First-principles data

Within HSE06, a calcium vacancy (VCa) in Ca4SiN4 (P2_1/c) (site 4e at 0.35 0.65 0.23) is found to have an ε(1-/2-) − Ev of 1.04 eV and an Ec − ε(1-/2-) of 1.42 eV. Within HSE06, N on Se's site in La3ZnGaSe7 (P63) (site 2b at 1/3 2/3 0.21) is found to have an ε(0/1-) − Ev of 0.03 eV and an Ec − ε(0/1-) of 2.42 eV. Within r²SCAN+rVV10 with HSE06 band edges, a chlorine vacancy (VCl) in TaI2Cl3 (P-1) (site 2i at 0.27 0.0 0.25) (remark: further charges may be stable) is found to have an ε(1+/0) − Ev of 1.64 eV and an Ec − ε(1+/0) of 0.80 eV. Vanadium replacing yttrium in YBiSe3 (P2_1/m) was studied in r²SCAN+rVV10 with HSE06 band edges, where its ε(1+/0) − Ev equals 0.27 eV, its Ec − ε(1+/0) equals 1.65 eV, its ε(0/1-) − Ev equals 0.94 eV and its Ec − ε(0/1-) equals 0.97 eV. O on As's site next to Si on Ga's site in zinc-blende GaAs (F-43m) was studied in r²SCAN, where its ε(2+/0) − Ev equals 0.36 eV. Scandium replacing hafnium (ScHf) in rutile HfO2 was studied in HSE06 (remark: further charges may be stable), where its ε(1+/1-) − Ev equals 0.32 eV and its Ec − ε(1+/1-) equals 5.31 eV. A tungsten vacancy (VW) in W3MoS8 (P-6m2) (site 1a at 0 0 0) was studied in r²SCAN+rVV10 with HSE06 band edges, where its ε(0/1-) − Ev equals 0.37 eV, its Ec − ε(0/1-) equals 0.95 eV, its ε(1-/2-) − Ev equals 0.96 eV and its Ec − ε(1-/2-) equals 0.36 eV. Nitrogen replacing oxygen (NO) in monoclinic double perovskite Sr2InNbO6 (site 4e at 0.19 0.21 0.46) was studied in r²SCAN with HSE06 band edges (remark: further charges may be stable), where its ε(3+/2+) − Ev equals 1.37 eV, its Ec − ε(3+/2+) equals 3.91 eV, its ε(2+/0) − Ev equals 1.70 eV, its Ec − ε(2+/0) equals 3.57 eV, its ε(0/1-) − Ev equals 1.92 eV and its Ec − ε(0/1-) equals 3.35 eV.